Computed values

With r2SCAN, we obtain for ZrNi<sub>4</sub>Zn<sub>2</sub>Ge (P4/mmm, no. 123) a density of states within about 0.2 eV of the Fermi level of 0.544 states/eV per atom, a shear modulus (Hill average) of 48.49 GPa, a Young's modulus (Hill average) of 132.3 GPa, an elastic constant C11 of 260.8 GPa, an elastic constant C12 of 79.93 GPa and an elastic constant C13 of 151.4 GPa.